Relaxed structures from a DFT study of the reaction O-GaMe2* + N2O → O-GaMe(OMe)* + N2 (oxidant's insertion; following O-H* + GaMe3 → O-GaMe2* + CH4; the grafted Ga is bonded to one O and one OH of the surface) on α-cristobalite SiO2(101) with 4.9 single silanols per nm²

They can include metastable forms, forms that only their symmetry keeps from distorting, and reference structures, such as a clean host or a free molecule. Many lattices were held, and may come from another functional. Learned potentials proposed many of the starting structures, and made any amorphous part.

A slab (2 C, 1 Ga, 21 H, 2 N, 65 O and 32 Si atoms), relaxed in r2SCAN+rVV10 with the first 40 atoms held:
123
Lattice="12.8567 0 0 -2.0524 12.6918 0 0 0 25" pbc="T T F"
H 7.08 2.814 6
H 3.353 5.987 6
H -0.375 9.16 6
H 8.755 12.333 6
H 1.73 0.184 6.474
H 10.859 3.357 6.474
H 7.132 6.53 6.474
H 3.405 9.703 6.474
O 5.86 1.102 7.332
O 2.133 4.275 7.332
O 11.262 7.448 7.332
O 7.535 10.621 7.332
Si 6.589 2.542 7.355
Si 2.862 5.715 7.355
Si -0.866 8.888 7.355
Si 8.264 12.061 7.355
Si 2.254 0.295 7.843
O 9.267 0.518 7.774
Si 11.383 3.467 7.843
O 5.539 3.691 7.774
Si 7.656 6.64 7.843
O 1.812 6.864 7.774
Si 3.929 9.813 7.843
O 10.941 10.037 7.774
O 0 2.816 7.898
O 9.129 5.989 7.898
O 5.402 9.162 7.898
O 1.675 12.335 7.898
Si 5.232 0.017 8.345
O 2.383 1.84 8.29
Si 1.505 3.19 8.345
O 11.512 5.013 8.29
Si 10.634 6.363 8.345
O 7.785 8.186 8.29
Si 6.907 9.536 8.345
O 4.058 11.358 8.29
O 7.806 2.577 8.414
O 4.078 5.75 8.414
O 0.351 8.923 8.414
O 9.481 12.096 8.414
Si 9.107 1.719 8.857
O 10.408 2.675 8.868
Si 5.378 4.894 8.857
O 6.683 5.847 8.868
Si 1.651 8.068 8.857
O 2.957 9.019 8.865
Si 10.782 11.237 8.855
O -0.776 12.198 8.865
O 5.229 0.656 9.829
O 1.508 3.837 9.82
O 10.643 6.996 9.829
O 6.959 10.179 9.818
O 10.593 10.651 10.347
O 8.918 1.149 10.363
O 5.182 4.344 10.368
O 1.453 7.52 10.365
O 0.034 2.185 11.246
O 9.184 5.326 11.248
O 5.449 8.504 11.181
Si 6.244 9.916 11.228
O 1.694 11.696 11.243
Si 4.541 0.409 11.268
Si 0.817 3.605 11.254
Si 9.954 6.754 11.262
O 5.213 11.128 11.508
O 3.558 1.643 11.619
O -0.196 4.82 11.58
O 8.917 7.953 11.58
Si 9.366 1.346 11.909
Si 5.628 4.556 11.912
Si 1.896 7.75 11.91
Si 11.05 10.864 11.891
O 10.841 0.765 12.191
O 7.097 3.953 12.183
O 3.371 7.136 12.166
O -0.343 10.264 12.172
O -1.705 12.439 12.242
O 9.442 2.907 12.312
O 5.734 6.122 12.309
O 2.019 9.302 12.316
O 5.73 0.417 12.38
Si 12.398 1.133 12.389
O 1.981 3.639 12.376
Si 8.651 4.31 12.403
O 11.104 6.795 12.401
Si 4.919 7.512 12.36
O 7.367 9.942 12.39
Si 1.198 10.703 12.455
Si 3.294 2.774 12.749
Si -0.422 5.935 12.739
Si 8.701 9.081 12.729
Si 4.99 12.225 12.67
O 8.314 0.513 12.83
O 0.843 6.936 12.837
O 9.963 10.079 12.802
O 4.573 3.762 12.85
O -0.183 1.806 13.85
O 5.175 8.29 13.782
O 1.465 11.438 13.841
O 8.898 5.013 13.855
H 4.913 10.42 14.029
O 4.659 11.362 14.049
H 0.751 1.832 14.117
H 6.079 8.217 14.129
O 8.343 8.352 14.144
O 2.873 2.093 14.166
H 9.812 4.984 14.175
O -0.769 5.196 14.151
H -0.38 4.328 14.309
H 8.707 7.471 14.292
H 3.397 1.356 14.505
H 5.497 1.302 14.957
Ga 2.764 11.511 15.196
H 3.007 8.987 15.337
N -1.521 11.193 15.286
C 5.235 0.638 15.786
N -0.693 11.734 15.823
C 2.871 9.779 16.077
H 6.118 0.572 16.429
H 4.442 1.105 16.375
O 0.178 12.3 16.394
H 1.942 9.579 16.616
H 3.695 9.732 16.792

A slab (2 C, 1 Ga, 21 H, 2 N, 65 O and 32 Si atoms), relaxed in r2SCAN+rVV10 with the first 40 atoms held:
123
Lattice="12.8567 0 0 -2.0524 12.6918 0 0 0 25" pbc="T T F"
H 7.08 2.814 6
H 3.353 5.987 6
H -0.375 9.16 6
H 8.755 12.333 6
H 1.73 0.184 6.474
H 10.859 3.357 6.474
H 7.132 6.53 6.474
H 3.405 9.703 6.474
O 5.86 1.102 7.332
O 2.133 4.275 7.332
O 11.262 7.448 7.332
O 7.535 10.621 7.332
Si 6.589 2.542 7.355
Si 2.862 5.715 7.355
Si -0.866 8.888 7.355
Si 8.264 12.061 7.355
Si 2.254 0.295 7.843
O 9.267 0.518 7.774
Si 11.383 3.467 7.843
O 5.539 3.691 7.774
Si 7.656 6.64 7.843
O 1.812 6.864 7.774
Si 3.929 9.813 7.843
O 10.941 10.037 7.774
O 0 2.816 7.898
O 9.129 5.989 7.898
O 5.402 9.162 7.898
O 1.675 12.335 7.898
Si 5.232 0.017 8.345
O 2.383 1.84 8.29
Si 1.505 3.19 8.345
O 11.512 5.013 8.29
Si 10.634 6.363 8.345
O 7.785 8.186 8.29
Si 6.907 9.536 8.345
O 4.058 11.358 8.29
O 7.806 2.577 8.414
O 4.078 5.75 8.414
O 0.351 8.923 8.414
O 9.481 12.096 8.414
Si 9.108 1.72 8.855
O 10.408 2.677 8.868
Si 5.379 4.894 8.855
O 6.682 5.849 8.866
Si 1.651 8.065 8.852
O 2.954 9.021 8.866
Si 10.78 11.236 8.855
O -0.775 12.194 8.867
O 5.221 0.662 9.826
O 1.518 3.837 9.82
O 10.648 7.005 9.825
O 6.943 10.182 9.821
O 1.459 7.475 10.344
O 10.574 10.653 10.347
O 8.933 1.15 10.363
O 5.191 4.343 10.364
O 0.057 2.183 11.247
O 9.183 5.347 11.242
O 5.451 8.52 11.209
Si 6.25 9.927 11.245
Si 4.527 0.442 11.27
Si 0.84 3.604 11.261
Si 9.967 6.766 11.262
O 1.691 11.721 11.26
O 3.554 1.675 11.623
O -0.186 4.815 11.577
O 8.941 7.973 11.587
O 5.223 11.138 11.557
Si 9.396 1.367 11.903
Si 5.641 4.557 11.907
Si 1.913 7.717 11.881
Si 11.054 10.863 11.883
O -0.342 10.235 12.124
O 10.864 0.778 12.199
O 7.113 3.95 12.172
O 3.387 7.111 12.156
O 2.039 9.283 12.225
O -1.684 12.434 12.236
O 9.472 2.929 12.293
O 5.766 6.126 12.293
O 5.732 0.454 12.367
Si 12.429 1.134 12.394
O 1.992 3.649 12.39
Si 8.662 4.322 12.393
O 11.118 6.792 12.399
Si 4.929 7.502 12.368
O 7.385 9.955 12.398
Si 1.197 10.661 12.407
Si -0.408 5.929 12.735
Si 8.718 9.093 12.74
Si 4.995 12.284 12.665
O 8.329 0.552 12.83
Si 3.307 2.787 12.793
O 0.858 6.932 12.829
O 9.98 10.094 12.827
O 4.589 3.783 12.852
O 8.906 5.017 13.85
O 5.171 8.253 13.808
O 1.446 11.29 13.844
O -0.142 1.8 13.853
H 0.788 1.793 14.139
H 6.078 8.181 14.147
H 4.976 10.573 14.146
O 4.636 11.483 14.09
O 2.94 2.12 14.207
H 9.822 4.985 14.169
O -0.756 5.198 14.15
O 8.36 8.361 14.153
H -0.336 4.348 14.327
H 8.72 7.476 14.293
H 3.608 1.52 14.668
H 6.447 1.734 15.12
Ga 2.73 11.523 15.103
O 4.699 0.631 15.375
N -1.251 11.659 15.405
C 5.795 1.351 15.917
H 3.458 9.248 15.892
N -0.713 12.258 16.151
C 3.118 10.15 16.407
H 5.416 2.203 16.489
H 6.402 0.73 16.589
H 2.218 9.904 16.973
H 3.893 10.475 17.103

A slab (2 C, 1 Ga, 21 H, 2 N, 65 O and 32 Si atoms), relaxed in r2SCAN+rVV10 with the first 40 atoms held:
123
Lattice="12.8567 0 0 -2.0524 12.6918 0 0 0 25" pbc="T T F"
H 7.08 2.814 6
H 3.353 5.987 6
H -0.375 9.16 6
H 8.755 12.333 6
H 1.73 0.184 6.474
H 10.859 3.357 6.474
H 7.132 6.53 6.474
H 3.405 9.703 6.474
O 5.86 1.102 7.332
O 2.133 4.275 7.332
O 11.262 7.448 7.332
O 7.535 10.621 7.332
Si 6.589 2.542 7.355
Si 2.862 5.715 7.355
Si -0.866 8.888 7.355
Si 8.264 12.061 7.355
Si 2.254 0.295 7.843
O 9.267 0.518 7.774
Si 11.383 3.467 7.843
O 5.539 3.691 7.774
Si 7.656 6.64 7.843
O 1.812 6.864 7.774
Si 3.929 9.813 7.843
O 10.941 10.037 7.774
O 0 2.816 7.898
O 9.129 5.989 7.898
O 5.402 9.162 7.898
O 1.675 12.335 7.898
Si 5.232 0.017 8.345
O 2.383 1.84 8.29
Si 1.505 3.19 8.345
O 11.512 5.013 8.29
Si 10.634 6.363 8.345
O 7.785 8.186 8.29
Si 6.907 9.536 8.345
O 4.058 11.358 8.29
O 7.806 2.577 8.414
O 4.078 5.75 8.414
O 0.351 8.923 8.414
O 9.481 12.096 8.414
Si 9.1 1.718 8.852
O 10.408 2.669 8.868
Si 5.38 4.893 8.855
O 6.682 5.849 8.865
Si 1.652 8.068 8.858
O 2.957 9.019 8.864
Si 10.78 11.239 8.852
O -0.775 12.195 8.866
O 5.263 0.655 9.824
O 1.523 3.806 9.836
O 10.649 6.994 9.831
O 6.957 10.189 9.815
O 8.853 1.141 10.342
O 5.195 4.339 10.361
O 1.464 7.523 10.369
O 10.58 10.666 10.351
O 5.483 8.497 11.179
Si 6.261 9.916 11.233
O 1.7 11.704 11.212
Si 4.555 0.414 11.251
O -0.002 2.215 11.283
Si 0.854 3.594 11.286
O 9.214 5.321 11.262
Si 9.987 6.747 11.276
O 5.217 11.11 11.544
O 3.569 1.649 11.563
O -0.126 4.842 11.592
O 8.963 7.956 11.611
Si 9.346 1.319 11.874
Si 5.647 4.548 11.905
Si 1.919 7.765 11.909
Si 11.051 10.887 11.884
O 10.816 0.688 12.047
O 7.121 3.946 12.165
O 3.396 7.161 12.167
O -0.341 10.285 12.153
O 9.465 2.876 12.283
O 5.757 6.115 12.296
O 2.028 9.324 12.3
O -1.711 12.456 12.269
O 5.722 0.408 12.387
Si 12.338 1.127 12.367
O 2.007 3.585 12.417
Si 8.677 4.284 12.398
O 11.143 6.787 12.408
Si 4.952 7.508 12.36
O 7.399 9.946 12.383
Si 1.202 10.72 12.423
Si 8.73 9.094 12.742
Si 4.98 12.222 12.69
O 8.31 0.506 12.833
Si 3.343 2.728 12.758
O 4.585 3.768 12.836
Si -0.375 5.943 12.755
O 9.992 10.103 12.836
O 0.874 6.964 12.855
O 12.498 1.817 13.832
O 5.229 8.279 13.78
O 1.455 11.476 13.809
O 8.931 4.957 13.861
H 6.133 8.191 14.123
H 4.954 10.451 14.078
O 4.642 11.375 14.082
H 3.241 0.997 14.155
O 3.137 1.96 14.164
H 9.846 4.921 14.179
O -0.714 5.195 14.162
O 8.375 8.397 14.173
H -0.288 4.346 14.327
H 8.792 7.55 14.37
H 0.016 1.264 14.526
H 2.657 8.707 14.944
Ga 2.709 11.258 15.201
O -0.722 9.805 15.432
N -1.058 10.933 15.409
N -1.376 12.016 15.394
H 5.293 1.041 15.565
C 2.843 9.399 15.767
C 4.917 0.231 16.194
H 3.825 9.174 16.19
H 2.095 9.213 16.543
H 3.949 0.549 16.591
H 5.602 0.098 17.034

A slab (2 C, 1 Ga, 21 H, 2 N, 65 O and 32 Si atoms), relaxed in r2SCAN+rVV10 with the first 40 atoms held:
123
Lattice="12.8567 0 0 -2.0524 12.6918 0 0 0 25" pbc="T T F"
H 7.08 2.814 6
H 3.353 5.987 6
H -0.375 9.16 6
H 8.755 12.333 6
H 1.73 0.184 6.474
H 10.859 3.357 6.474
H 7.132 6.53 6.474
H 3.405 9.703 6.474
O 5.86 1.102 7.332
O 2.133 4.275 7.332
O 11.262 7.448 7.332
O 7.535 10.621 7.332
Si 6.589 2.542 7.355
Si 2.862 5.715 7.355
Si -0.866 8.888 7.355
Si 8.264 12.061 7.355
Si 2.254 0.295 7.843
O 9.267 0.518 7.774
Si 11.383 3.467 7.843
O 5.539 3.691 7.774
Si 7.656 6.64 7.843
O 1.812 6.864 7.774
Si 3.929 9.813 7.843
O 10.941 10.037 7.774
O 0 2.816 7.898
O 9.129 5.989 7.898
O 5.402 9.162 7.898
O 1.675 12.335 7.898
Si 5.232 0.017 8.345
O 2.383 1.84 8.29
Si 1.505 3.19 8.345
O 11.512 5.013 8.29
Si 10.634 6.363 8.345
O 7.785 8.186 8.29
Si 6.907 9.536 8.345
O 4.058 11.358 8.29
O 7.806 2.577 8.414
O 4.078 5.75 8.414
O 0.351 8.923 8.414
O 9.481 12.096 8.414
Si 9.105 1.718 8.856
O 10.408 2.674 8.867
Si 5.377 4.892 8.858
O 6.682 5.846 8.866
Si 1.652 8.069 8.858
O 2.958 9.019 8.864
Si 10.78 11.237 8.852
O -0.777 12.196 8.865
O 5.263 0.66 9.821
O 1.511 3.834 9.823
O 10.646 6.999 9.827
O 6.943 10.181 9.819
O 10.578 10.648 10.342
O 8.907 1.149 10.359
O 5.176 4.336 10.364
O 1.46 7.532 10.371
Si 4.546 0.412 11.242
O 9.17 5.344 11.243
O 5.462 8.504 11.203
Si 6.245 9.924 11.241
O 1.697 11.699 11.194
O 0.015 2.209 11.252
Si 0.825 3.614 11.262
Si 9.956 6.764 11.261
O 3.549 1.646 11.543
O 5.213 11.131 11.544
O -0.17 4.844 11.587
O 8.935 7.976 11.581
Si 9.354 1.356 11.904
Si 5.614 4.539 11.913
Si 1.9 7.775 11.916
Si 11.049 10.877 11.877
O -0.343 10.277 12.142
O 10.827 0.765 12.173
O 7.093 3.951 12.176
O 3.372 7.164 12.186
O -1.713 12.452 12.22
O 9.446 2.92 12.291
O 5.715 6.104 12.308
O 2.017 9.331 12.317
O 5.708 0.424 12.382
Si 12.381 1.142 12.377
O 1.986 3.621 12.39
Si 8.644 4.318 12.394
O 11.105 6.798 12.4
Si 4.928 7.51 12.378
O 7.383 9.957 12.39
Si 1.193 10.731 12.421
Si 3.295 2.727 12.725
Si -0.413 5.956 12.744
Si 8.713 9.098 12.732
Si 4.974 12.245 12.689
O 8.296 0.539 12.831
O 4.564 3.729 12.844
O 0.842 6.969 12.843
O 9.98 10.1 12.822
O 8.894 5.02 13.846
O 5.209 8.266 13.804
O 1.452 11.521 13.783
O -0.217 1.78 13.856
O 2.92 1.934 14.096
H 6.117 8.193 14.14
H 4.965 10.496 14.11
O 4.634 11.411 14.084
H 3.21 1.009 14.154
H 0.707 1.75 14.152
H 9.805 4.976 14.173
O -0.763 5.224 14.157
O 8.372 8.369 14.151
H 8.73 7.484 14.292
H -0.325 4.388 14.355
H 2.815 8.813 14.991
Ga 2.686 11.356 15.195
N 8.688 11.828 15.158
N 9.808 11.758 15.269
H 5.318 1.148 15.373
O -1.874 11.683 15.38
C 2.794 9.518 15.823
C 4.953 0.389 16.071
H 1.912 9.3 16.431
H 3.679 9.35 16.442
H 4.016 0.752 16.499
H 5.681 0.298 16.881
